[PBEsol] tetragonal In₂CuSrGe (space group I4mm, No. 107) (remark: doubtful: two programs disagree under PBEsol): out-of-plane (c-axis) ρλ product = 45.47 10⁻¹⁶ Ω m²
[r2SCAN] tetragonal NiCuLaGe₂ (space group I4̄m2, No. 119), in the unit cell of LaCuAuGe₂: out-of-plane (c-axis) ρλ product = 11.07 10⁻¹⁶ Ω m²
[r2SCAN] BaLaIr2Ge2 (space group P4mm): out-of-plane (c-axis) ρλ product = 44.99 10⁻¹⁶ Ω m²
[r2SCAN] tetragonal Sn₄AuIr (space group P4/mmm, No. 123): out-of-plane (c-axis) ρλ product = 13.50 10⁻¹⁶ Ω m²